Simulation summary

## OH-terminated m-HfO2(-111) (terminal OH: 2.3 nm⁻², bridging OH: 2.3 nm⁻²), Br atom (bonded to Hf of the surface; accepting an H bond from O) of reacted SiBr4 (split into Br3Si (on Hf and O) and Br (on Hf)), coverage = 0.76/nm2
r²SCAN ΔSCF on r²SCAN+rVV10 geometries results
remark: its lab check passed, but had no case like this; other products may be lower
Br 3d5/2 BE (vs. E_vac of the adsorbate-free surface, one-point calibration to experiment): 72.99 eV

## clean α-Al2O3(0001) surface, Br atom (bonded to Ti) of intact adsorbed TiBr4, coverage = 0.73/nm2
PBEsol ΔSCF on r²SCAN+rVV10 geometries results
remark: its lab check passed, but had no case like this; partly dissociated, with a bond stretched by over 18%
Br 3d5/2 BE (vs. E_vac of the adsorbate-free surface, one-point calibration to experiment): 73.69 eV